* PbSn$_5$O$_6$ (P4mm), Bi substituting for Sn (site 2 of 5), with 10% bismuth: rev-vdW-DF2 computed electronic gap between occupied and empty levels 0.000 eV
* PbGeS$_3$, neutral Pb monovacancy in a sheet, 20-atom host supercell: HSE06 computed electronic gap between occupied and empty levels 1.693 eV
* chalcopyrite CuGaSe2 (I-42d), neutral Ga-on-Cu antisite, 32-atom cell: PBE computed electronic gap between occupied and empty levels 0.000 eV
* ordered SnSe$_{0.5}$Te$_{0.5}$ (R-3m), Cl substituting for Se, 1/7 substitution: LDA computed electronic gap between occupied and empty levels 0.000 eV
* RbPb$_2$PBr$_2$ (P-6m2), S substituting for P, 1/4 substitution: PBE computed electronic gap between occupied and empty levels 0.000 eV
* KMo$_3$Te$_3$ (P6$_3$/m), W substituting for Mo, with 8.33% tungsten: PBEsol computed electronic gap between occupied and empty levels 0.000 eV
* SnPtS2Se2 (Pm), Sb substituting for Se (next to 2 Pt and 1 Sn), 1 in 8: LDA computed electronic gap between occupied and empty levels 0.000 eV
* PbSi$_2$N$_4$ (I-42d): LDA computed electronic gap between occupied and empty levels 0.864 eV